Computed values

With DFT (r2SCAN), we obtain for a tetragonal Al2CoCu(110) slab [P4/mmm] (6.0 Å film) a workfunction of 4.79 eV.

With DFT (PBE), we obtain for an orthorhombic Mg5SSe3Te(100) slab [Imm2] (8.6 Å film) an E_vac − E_CBM of 3.44 eV.